* AgAt in F-43m, (110) surface, 7.0 Å film: DFT-PBEsol ionization potential 5.2 eV